Crystal  Space group  System  Method  Remark  Result
SrAg2Al3  P6/mmm  -  PBEsol+D3(BJ)  -  DOS within ~0.4 eV of E_F 0.296 states/eV per atom
HfZr3Ga4  Cm  -  PET-OMAD-S (machine-learned potential)  -  mean atomic volume 19 A^3/atom
MgZn4O5  I4/mmm  -  rigid-ion Morse (force field)  -  mean atomic volume 9 A^3/atom
LaYIrPd  F-43m  -  HSE06  -  DOS within ~0.2 eV of E_F 0.457 states/eV per atom; mean Fermi velocity ⟨v_F⟩ 7.076 10⁵ m/s
Y3Ag2Ga  P4/mmm  -  HSE12s  without LO-TO splitting  ω_max(Γ) 157 1/cm
ZnIn2SnO6  R-3  -  r2SCAN  -  mean atomic volume 12 A^3/atom
Ti3Ir2PtAl3  P-62m  -  LDA  without LO-TO splitting  ω_max(Γ) 391 1/cm
2H-CuAlO2  P63/mmc  at 12 GPa  WC  -  computed VBM–CBM gap 2.1 eV